| Compound | Space group | Case | Method | Remark | Minimum principal component of the elastic dipole tensor, charge state +2, Fermi level at the valence band maximum (positive for expansion) [eV] | Intermediate principal value of the elastic dipole tensor (positive = expansive) for charge state +2, Fermi level at the VBM [eV] | Maximum eigenvalue of the elastic dipole tensor P_ij for q = +2 and E_F = E_VBM (positive = expansive) [eV] |
|---|---|---|---|---|---|---|---|
| monoclinic hafnium oxide | No. 14 | S interstitial defect (S_i), at the global minimum of its migration energy profile | GGA-PBEsol | a rival form or path lies close; not checked against measurements | 7.1 | 11.2 | 19.4 |